Simulation summary

Calculations on beta-copper tetraiodomercurate (-2.4% biaxial strain in the (100) plane) with MACE-MPA-0 (machine-learned potential) yield an E_strain of 2.563 meV per atom and a mean in-plane stress (negative in compression) of -0.495 GPa. With DFT (LDA), we obtain for ordered Nb0.5Ta0.5W (space group P2/m) a density of states within about 0.2 eV of the Fermi energy of 0.688 states/eV per atom and an average Fermi velocity of 5.822 10⁵ m/s. Calculations on CsGeClI2 (space group Pmm2) with DFT-PBEsol yield a mean atomic volume of 37.6 Å³ per atom. Calculations on LaYAl2O6 (space group I-42m) with DFT-PBE yield a lattice parameter a of 5.326 angstrom, a c of 7.615 angstrom, a density of 5.809 g cm⁻³, an average nearest-neighbour interatomic distance of 2.015 angstrom, a minimum first-shell distance around O of 1.904 angstrom and a largest O–ligand distance in the first coordination shell of 1.926 angstrom. Calculations on cubic potassium hexabromostannate(IV) (space group Fm-3m) (+1.5% biaxial strain in the (001) plane, other dimensions held) with DFT-PBEsol yield an E_strain of 1.032 meV per atom and a mean in-plane stress (negative in compression) of 0.410 GPa. Calculations on Mo3IrO8 (space group R-3) (-0.8% biaxial strain in the (0001) plane) with DFT (LDA) yield a density of states within about 0.4 eV of the Fermi energy of 0.600 states/eV per atom, a spin polarization ratio near the Fermi energy of 18.05 % and a highest spin magnetic moment among all atomic sites of 0.955 μ_B. With vdW-DF-cx, we obtain for La2Ir2Ga3Sb3 (space group Cm) (+2% biaxial strain in the (001) plane) a density of states within about 0.2 eV of the Fermi energy of 0.354 states/eV per atom. With DFT-PBE, we obtain for molybdenum mononitride (space group P63mc) a density of states within about 0.2 eV of the Fermi energy of 0.750 states/eV per atom, an average Fermi velocity of 3.622 10⁵ m/s and an energy relative to the NiAs-type phase of 243.2 meV per atom.